tungsten(IV) sulfide, S PKA, 2H structure, 3-fold W coordination, 150 atoms per simulation cell, 0 K, r2SCAN+rVV10 lattice, initial velocity ≈3° from [101̄0] and 65° from one of the atom's outgoing bond vectors, along a line missing the W 3.7 Å ahead by 1.4 Å | r²SCAN molecular dynamics | peak displacement of the struck atom (22.6 eV recoil) 5.05 Å
isolated C adatom on Ir(100) | transition-state theory on r²SCAN+rVV10 (remark: this method missed its lab check on barriers) | site-to-site jump frequency per path along the easiest direction at 25 °C 9e-06 s⁻¹ | site-to-site jump frequency per path along the easiest direction at 100 °C 0.036 s⁻¹ | site-to-site jump frequency per path along the easiest direction at 250 °C 450 s⁻¹ | site-to-site jump frequency per path along the easiest direction at 400 °C 82000 s⁻¹